Simulation summary

crystal; space group; theory; remark; energy relative to wurtzite [meV/atom]
BeO; Fm-3m; PBE+D3(BJ); -; 446.2
cadmium selenide (CdSe); P6_3/mmc; AM05; doubtful: it includes the strain energy of another functional's geometry; 153.8